Computed values

Compound & Symmetry & System & Functional & Result \\
\hline
Ge6S3Se2Te & P3m1 & - & PET-OMat-S (machine-learned potential) & E_form -0.19 eV atom⁻¹ \\
AuCu2Al & Pmmm & (110) surface, 8.8 Å film & vdW-DF2 & WF 4.68 eV \\
WVS4 & C2/m & sheet, 2 layers & PBE+D3(BJ) & DOS near E_F (about ±0.2 eV) 0.519 states/eV per atom \\
GaAlSb2 & R3m & - & GGA-PBE & a-axis lattice constant 4.403 Å; c 21.55 Å \\
ScInN2 & R-3m & neutral Sc vacancy, 32-atom cell, from the pure elements & PET-OMat-S (machine-learned potential) & E_form 8.65 eV \\
CaLaAlO4 & I4mm & - & HSE06@PBE & theoretical band-gap energy 4.89 eV \\
zinc-blende SiGe & F-43m & - & r²SCAN & Debye temperature from elastic wave velocities 475.2 K \\
Ni3Ag3Sn2 & P-4m2 & iron atom occupying a nickel lattice site (Fe_Ni) (site 2 of 3), 8.33% Fe-doped & GGA-PBE & a-axis lattice constant 4.345 Å; c 6.781 Å; average bond length at the dopant site (8 nearest neighbors) 2.710 Å; ΔV/V (per-atom volumes) 0.347 % \\